Computed values

| crystal | symmetry | system | theory | remark | result |
|---|---|---|---|---|---|
| vacancy-ordered double perovskite cesium tin(IV) chloride | - | -2% biaxial strain in the (110) plane | DFT (PBE) | - | energy difference ΔE with respect to the unstrained lattice 1.422 meV/atom; half-trace of the in-plane stress tensor (compression negative) -0.338 GPa |
| ordered GeS0.25Se0.5Te0.25 | Pm | +2.25% biaxial strain in the (001) plane, other dimensions held | rVV10 | - | energy difference ΔE with respect to the unstrained lattice 6.549 meV/atom; half-trace of the in-plane stress tensor (compression negative) 1.693 GPa |
| Si3Ge2Sn | P3m1 | +3.6% biaxial strain in the (0001) plane, other dimensions held | GFN1-xTB (tight binding) | - | energy difference ΔE with respect to the unstrained lattice 27.40 meV/atom; half-trace of the in-plane stress tensor (compression negative) 4.422 GPa |
| ordered W0.25Mo0.75Se2 | Pmm2 | -2.4% biaxial strain in the (010) plane | rev-vdW-DF2 | - | energy difference ΔE with respect to the unstrained lattice 17.21 meV/atom; half-trace of the in-plane stress tensor (compression negative) -5.644 GPa |
| Fe2PtNi | P2/m | +1.5% biaxial strain in the (001) plane, other dimensions held | PET-OMat-S (machine-learned potential) | - | energy difference ΔE with respect to the unstrained lattice 7.129 meV/atom; half-trace of the in-plane stress tensor (compression negative) 5.804 GPa |
| ordered Sn0.5Ge0.125Si0.375 | Pmm2 | +2.4% biaxial strain in the (010) plane, other dimensions held | DFT (PBE) | - | energy difference ΔE with respect to the unstrained lattice 11.96 meV/atom; half-trace of the in-plane stress tensor (compression negative) 2.700 GPa |
| MgGeO3 (magnesium metagermanate) | C2/m | -3% biaxial strain in the (001) plane | SevenNet-l3i5 (machine-learned potential) | - | energy difference ΔE with respect to the unstrained lattice 6.668 meV/atom; half-trace of the in-plane stress tensor (compression negative) -4.057 GPa |
| rhombohedral germanium monoselenide | - | -1% biaxial strain in the (0001) plane | rSCAN | doubtful: it relaxed to a cell whose proportions differ from the given one's by over 8% | energy difference ΔE with respect to the unstrained lattice 1.049 meV/atom; half-trace of the in-plane stress tensor (compression negative) -0.716 GPa |
| NiO | P42/mmc | +1% uniaxial strain along [100] | SevenNet-l3i5 (machine-learned potential) | - | energy difference ΔE with respect to the unstrained lattice 0.450 meV/atom; axial stress under uniaxial loading (tensile positive) 1.291 GPa |
| ScIn2GaO6 | R3 | +3% biaxial strain in the (10-10) plane, other dimensions held | SevenNet-l3i5 (machine-learned potential) | - | energy difference ΔE with respect to the unstrained lattice 23.06 meV/atom; half-trace of the in-plane stress tensor (compression negative) 9.505 GPa |
| ordered Hf1.5Zr0.5NbN3 | P3m1 | -1% biaxial strain in the (0001) plane | PET-MAD-S 1.6 (machine-learned potential) | - | energy difference ΔE with respect to the unstrained lattice 2.149 meV/atom; half-trace of the in-plane stress tensor (compression negative) -2.935 GPa |
| BiSb3Te6 | R3m | -1.5% biaxial strain in the (0001) plane | PBE+D3(BJ) | - | energy difference ΔE with respect to the unstrained lattice 3.500 meV/atom; half-trace of the in-plane stress tensor (compression negative) -1.081 GPa |
| ordered PbS0.5Se0.5 | R-3m | +3% biaxial strain in the (11-20) plane | DFT (PBEsol) | - | energy difference ΔE with respect to the unstrained lattice 15.28 meV/atom; half-trace of the in-plane stress tensor (compression negative) 2.832 GPa |
| SnGe2Si | Cm | +3% uniaxial strain along [100] | PET-OMat-S (machine-learned potential) | - | energy difference ΔE with respect to the unstrained lattice 7.225 meV/atom; axial stress under uniaxial loading (tensile positive) 2.992 GPa |
| TiHfCN | Cm | +1.5% uniaxial strain along [010] | PET-OMAD-S (machine-learned potential) | - | energy difference ΔE with respect to the unstrained lattice 2.932 meV/atom; axial stress under uniaxial loading (tensile positive) 5.781 GPa |
| Fe9Pt2Ge | Cmmm | -0.5% uniaxial strain along [100] | PET-OMat-S (machine-learned potential) | - | energy difference ΔE with respect to the unstrained lattice 0.077 meV/atom; axial stress under uniaxial loading (tensile positive) -0.414 GPa |
| Ag5LiF6 | P-3m1 | -2% biaxial strain in the (0001) plane | PET-MAD-S 1.6 (machine-learned potential) | - | energy difference ΔE with respect to the unstrained lattice 2.106 meV/atom; half-trace of the in-plane stress tensor (compression negative) -1.361 GPa |
| Ti4CN3 | C2/m | +0.8% uniaxial strain along [100] | PET-OMat-S (machine-learned potential) | - | energy difference ΔE with respect to the unstrained lattice 0.782 meV/atom; axial stress under uniaxial loading (tensile positive) 3.208 GPa |
| bixbyite yttria | - | -3% biaxial strain in the (001) plane, other dimensions held | DFT (PBEsol) | - | energy difference ΔE with respect to the unstrained lattice 29.86 meV/atom; half-trace of the in-plane stress tensor (compression negative) -11.35 GPa |
| ordered KTa0.5Nb0.5O3 | P4/mmm | +1% biaxial strain in the (110) plane, other dimensions held | DFT (PBEsol) | - | energy difference ΔE with respect to the unstrained lattice 3.307 meV/atom; half-trace of the in-plane stress tensor (compression negative) 4.488 GPa |
| WTi3O8 | C2/m | +0.75% biaxial strain in the (010) plane | CHGNet 0.3.0 (machine-learned potential) | - | energy difference ΔE with respect to the unstrained lattice 0.628 meV/atom; half-trace of the in-plane stress tensor (compression negative) 1.131 GPa |
| Mg4Zn3O7 | Imm2 | +3% biaxial strain in the (010) plane | DFT (PBE) | - | energy difference ΔE with respect to the unstrained lattice 11.97 meV/atom; half-trace of the in-plane stress tensor (compression negative) 6.217 GPa |
| Sr2TiRuO6 | P4/mmm | +3.6% biaxial strain in the (100) plane | PET-OMat-S (machine-learned potential) | - | energy difference ΔE with respect to the unstrained lattice 27.94 meV/atom; half-trace of the in-plane stress tensor (compression negative) 9.419 GPa |
| InGaAl2N4 | Cm | +0.8% biaxial strain in the (001) plane | DFT (PBE) | - | energy difference ΔE with respect to the unstrained lattice 1.282 meV/atom; half-trace of the in-plane stress tensor (compression negative) 2.391 GPa |